Relaxed structures from a DFT study of the reaction C2H5* → C2H4* + H* on Al-terminated Al3Ta(110) precovered with 4.3 C2H5 per nm²

They can include metastable forms and reference structures, such as a clean host or a free molecule. Learned potentials proposed many of the starting structures, and made any amorphous part.

A slab (Al66C12H30Ta18), relaxed in rev-vdW-DF2 with the first 48 atoms held:
126
Lattice="10.8783 0 0 -2.7196 12.8247 0 0 0 25" pbc="T T F"
Al 1.36 2.138 6
Al 4.079 2.138 6
Al 6.799 2.138 6
Al 9.518 2.138 6
Al -1.36 6.412 6
Al 1.36 6.412 6
Al 4.079 6.412 6
Al 6.799 6.412 6
Al -1.36 10.687 6
Al 1.36 10.687 6
Al 4.079 10.687 6
Al 6.799 10.687 6
Al 0 0 7.36
Ta 2.72 0 7.36
Al 5.439 0 7.36
Ta 8.159 0 7.36
Ta 0 4.275 7.36
Al 2.72 4.275 7.36
Ta 5.439 4.275 7.36
Al 8.159 4.275 7.36
Al 0 8.55 7.36
Ta 2.72 8.55 7.36
Al 5.439 8.55 7.36
Ta 8.159 8.55 7.36
Al 1.36 2.138 8.72
Al 4.079 2.138 8.72
Al 6.799 2.138 8.72
Al 9.518 2.138 8.72
Al -1.36 6.412 8.72
Al 1.36 6.412 8.72
Al 4.079 6.412 8.72
Al 6.799 6.412 8.72
Al -1.36 10.687 8.72
Al 1.36 10.687 8.72
Al 4.079 10.687 8.72
Al 6.799 10.687 8.72
Ta 0 0 10.079
Al 2.72 0 10.079
Ta 5.439 0 10.079
Al 8.159 0 10.079
Al 0 4.275 10.079
Ta 2.72 4.275 10.079
Al 5.439 4.275 10.079
Ta 8.159 4.275 10.079
Ta 0 8.55 10.079
Al 2.72 8.55 10.079
Ta 5.439 8.55 10.079
Al 8.159 8.55 10.079
Al 1.377 2.134 11.362
Al 6.814 2.131 11.367
Al 1.361 6.412 11.37
Al 6.801 6.415 11.368
Al 1.344 10.692 11.374
Al 6.782 10.69 11.363
Al 4.097 2.138 11.491
Al 9.535 2.13 11.488
Al -1.357 6.412 11.499
Al 4.08 6.413 11.489
Al -1.377 10.694 11.494
Al 4.064 10.687 11.495
Ta 2.722 0.013 12.745
Ta 0.065 4.259 12.736
Ta 5.504 4.278 12.734
Ta 2.656 8.548 12.741
Ta 5.438 12.817 12.749
Ta 8.099 8.558 12.757
Al 0 0.013 12.974
Al 5.439 -0.001 13.03
Al 2.795 4.294 13.001
Al 8.234 4.279 13.001
Al 5.364 8.536 13.006
Al -0.08 8.544 13.066
Al 1.407 2.141 13.956
Al 6.837 2.139 13.957
Al 1.35 6.416 13.954
Al 6.803 6.416 13.952
Al 1.322 10.684 13.968
Al 6.764 10.687 13.955
Al 4.125 2.203 14.338
Al 9.556 2.168 14.336
Al 4.038 10.643 14.343
Al -1.39 10.715 14.331
Al 4.081 6.404 14.362
Al 9.523 6.368 14.371
C 9.622 1.971 16.345
C -1.634 11.016 16.319
C 4.141 2.22 16.361
C 9.429 6.072 16.367
C 4.025 6.326 16.378
C 4.12 10.584 16.361
H -0.887 5.139 16.545
H 8.251 11.47 16.496
H 9.222 0.967 16.571
H 7.467 5.118 16.578
H 4.988 9.947 16.62
H -0.897 11.779 16.623
H 3.762 0.088 16.669
H 5.48 0.517 16.69
H 0.841 1.421 16.665
H 3.157 2.575 16.717
H 4.873 2.988 16.668
H 2.286 5.025 16.68
H 4.759 5.564 16.695
H 1.891 6.758 16.685
H 2.594 9.05 16.698
H 4.376 11.599 16.714
H 8.888 2.693 16.751
H 0.526 3.17 16.786
H 7.431 6.883 16.795
H 4.403 7.297 16.75
H 8.667 8.974 16.846
H -0.87 6.878 16.85
H 1.989 10.709 16.857
C 4.476 0.865 16.988
C 0.107 2.174 17.01
C 2.655 6.018 16.99
C 8.032 5.975 16.987
H -0.476 9.293 17.017
C -1.477 9.738 17.146
C 2.86 10.059 17.054
H 4.455 0.896 18.091
H 0.062 2.082 18.109
H 8.063 5.844 18.082
H 2.672 6.027 18.093
H -1.614 9.923 18.226
H 2.973 10.005 18.15
